DFT results

According to PET-MAD-S 1.6 (machine-learned potential), AsCaMg₂N (C2/m) (remark: doubtful: the cell and its end members may not have kept one structure) has a ΔH_mix relative to CaMg₂N₂ (P3̄m1) and CaMg₂As₂ (P3̄m1) of 145.3 meV atom⁻¹.